1. (010)-oriented InSc2BN4 surface (space group Cm), d_slab = 8.6 Å: DFT (PBEsol) (remark: doubtful: the cells may differ in a second way, such as a distortion that only some of them made, so their differences needn't come from the stated change) E_vac − E_CBM 2.6 eV
2. carbon, P(C) defect in a sheet, x_P = 12.5%: HSE06 hybrid DFT E_vac − E_CBM 4.1 eV
3. MoSeTe (space group P3m1), sheet, 1 layer: DFT-LDA (remark: doubtful) E_vac − E_CBM 4.4 eV
4. (010)-oriented ordered Ga0.5Al0.5As surface (space group Cm), d_slab = 8.0 Å: MS2 E_vac − E_CBM 4.2 eV
5. GeBi2Te4 (space group R-3m), 2D slab, 1L: rev-vdW-DF2 E_vac − E_CBM 4.4 eV
6. InGaAsSb (space group Pmm2), (010) surface, 11.0 Å film: HSEsol E_vac − E_CBM 4.1 eV
7. (11-20)-oriented GaAl2SbAs2 surface (space group P3m1), d_slab = 6.3 Å: rev-vdW-DF2 E_vac − E_CBM 5.0 eV
8. Al6Te3Se2S, 2D slab: r2SCAN meta-GGA (remark: doubtful) E_vac − E_CBM 3.6 eV
9. rhombohedral moly disulfide, 2D slab, 2-layer slab: DFT-LDA (remark: doubtful) E_vac − E_CBM 4.4 eV [experiment: MoS2 (P63/mmc): electron affinity = 4 eV]
10. (11-20)-oriented Cd2PCl surface (space group P3m1), d_slab = 4.3 Å: r2SCAN meta-GGA E_vac − E_CBM 3.6 eV
11. SnSiO4 (space group P-421m), (100) surface, 9.1 Å film: DFT (PBEsol) E_vac − E_CBM 5.3 eV
12. 3C-SiC (space group F-43m), (110) surface, 15.5 Å film, hydrogen-capped: HSE06@PBE E_vac − E_CBM 3.0 eV
13. (010)-oriented SiCO4 surface (space group Cc), d_slab = 3.9 Å: PBE+D3 E_vac − E_CBM 2.2 eV
14. (11-20)-oriented ordered AlP0.5As0.5 surface (space group R3m), d_slab = 13.9 Å: HSE06 hybrid DFT E_vac − E_CBM 4.3 eV
15. ordered Cd0.5Hg0.5S, film with its surfaces parallel to the (11-20) planes, about 8 Å thick, with selenium in place of the outermost sulfur: rSCAN E_vac − E_CBM 4.4 eV
16. (10-10)-oriented wurtzite zinc monosulfide surface, d_slab = 9.7 Å: HSE06 hybrid DFT E_vac − E_CBM 2.9 eV [experiment: ZnS (zincblende, F-43m): electron affinity = 3.9 eV]
17. (110)-oriented 3C-aluminium nitride surface, d_slab = 15.6 Å: DFT (PBE) E_vac − E_CBM 2.9 eV [experiment: AlN (P63mc): electron affinity = 1.9 eV]
18. (100)-oriented Ag2HgSiTe4 surface (space group I-42m), d_slab = 12.6 Å: rev-vdW-DF2 E_vac − E_CBM 4.5 eV
19. (001)-oriented elemental silicon surface (space group Ia-3), 6.7 Å thick hydrogen-passivated film: DFT (PBE) E_vac − E_CBM 3.7 eV
20. (100)-oriented ordered Mg0.2Hg0.8Te surface (space group I-4m2), d_slab = 4.6 Å: DFT (PBEsol) E_vac − E_CBM 3.8 eV
21. (11-20)-oriented Ba2PCl surface (space group R-3m), d_slab = 6.9 Å: DFT (PBEsol) E_vac − E_CBM 2.3 eV
22. (001)-oriented rock-salt lead monotelluride surface, d_slab = 16.1 Å: LAK E_vac − E_CBM 3.4 eV [experiment: PbTe (Fm-3m): electron affinity = 4.7 eV]
23. TiO2 (space group Pnma), (001) surface, 13.5 Å film: DFT (PBEsol) E_vac − E_CBM 4.0 eV [experiment: TiO2 (phase not stated): electron affinity = 3.9 eV]
24. (11-20)-oriented ordered Hg0.5Zn0.5Te surface (space group R3m), d_slab = 11.3 Å: DFT-LDA E_vac − E_CBM 4.6 eV